Calculated properties

r2SCAN+rVV10 with HSE06 band edges predicts that CuGaSe$_2$ (101) (I$\bar{4}$2d) covered by Sr$_2$B$_2$O$_5$ (100) (P2$_1$/c), coincidence cell 2 has a hole barrier from Sr$_2$B$_2$O$_5$ into CuGaSe$_2$ of -2.42 eV and an electron barrier from CuGaSe$_2$ into Sr$_2$B$_2$O$_5$ of 2.39 eV.
r2SCAN+rVV10 with HSE06 band edges gives CaCO$_3$ (10$\bar{1}$4) (R$\bar{3}$c) covered by SiO$_2$ (101) (P4$_1$2$_1$2) a hole barrier from SiO$_2$ into CaCO$_3$ of -1.69 eV and an electron barrier from CaCO$_3$ into SiO$_2$ of -1.27 eV.
r2SCAN+rVV10 with HSE06 band edges predicts that Al$_2$O$_3$ (0001) (R$\bar{3}$c) covered by TmN (100) (Fm$\bar{3}$m) (remark: 4f levels left out) has a hole barrier from TmN into Al$_2$O$_3$ of 3.80 eV and an electron barrier from Al$_2$O$_3$ into TmN of -3.46 eV.
r2SCAN+rVV10 with HSE06 band edges gives Ag$_2$SeO$_4$ (011) (Fddd) covered by CaZrO$_3$ (001) (Pnma) a hole barrier from CaZrO$_3$ into Ag$_2$SeO$_4$ of 0.156 eV and an electron barrier from Ag$_2$SeO$_4$ into CaZrO$_3$ of 3.75 eV.
r2SCAN+rVV10 with HSE06 band edges predicts that I4/mmm Sm2O2Te(101) on Pnma SrZnO2(001), fit 2 (remark: 4f levels left out) has a hole barrier from Sm$_2$O$_2$Te into SrZnO$_2$ of 1.82 eV and an electron barrier from SrZnO$_2$ into Sm$_2$O$_2$Te of -0.0139 eV.
r2SCAN+rVV10 with HSE06 band edges predicts that Si (110) (Fd$\bar{3}$m) covered by KO (110) (Cmce) has a hole barrier from KO into Si of -2.10 eV and an electron barrier from Si into KO of 1.02 eV.
r2SCAN+rVV10 with HSE06 band edges predicts that Rb$_2$S (110) (Fm$\bar{3}$m) covered by MgGeN$_2$ (010) (Pna2$_1$) has a hole barrier from MgGeN$_2$ into Rb$_2$S of -0.753 eV and an electron barrier from Rb$_2$S into MgGeN$_2$ of 0.453 eV.
r2SCAN+rVV10 with HSE06 band edges predicts that P21/c Pb2O3(10-1) on Pm-3m BaSnO3(110) has a hole barrier from Pb$_2$O$_3$ into BaSnO$_3$ of 0.677 eV and an electron barrier from BaSnO$_3$ into Pb$_2$O$_3$ of 0.0806 eV.
r2SCAN+rVV10 with HSE06 band edges predicts that MoSe$_2$ (0001) (P6$_3$/mmc) covered by BaAl$_2$O$_4$ (0001) (P6$_3$22) has a hole barrier from BaAl$_2$O$_4$ into MoSe$_2$ of -1.22 eV and an electron barrier from MoSe$_2$ into BaAl$_2$O$_4$ of 3.02 eV.
r2SCAN+rVV10 with HSE06 band edges predicts that RbTbS$_2$ (10$\bar{1}$1) (R$\bar{3}$m) covered by AlN (10$\bar{1}$0) (P6$_3$mc) (remark: 4f levels left out) has a hole barrier from AlN into RbTbS$_2$ of -0.797 eV and an electron barrier from RbTbS$_2$ into AlN of 1.72 eV.
r2SCAN+rVV10 with HSE06 band edges predicts that AlN (11$\bar{2}$0) (P6$_3$mc) covered by CaF$_2$ (110) (Fm$\bar{3}$m) has a hole barrier from CaF$_2$ into AlN of -4.18 eV and an electron barrier from AlN into CaF$_2$ of -0.335 eV.
r2SCAN+rVV10 with HSE06 band edges predicts that MgRh$_2$O$_4$ (111) (Fd$\bar{3}$m) covered by 4H SiC (10$\bar{1}$0) has a hole barrier from SiC into MgRh$_2$O$_4$ of 1.13 eV and an electron barrier from MgRh$_2$O$_4$ into SiC of 1.15 eV.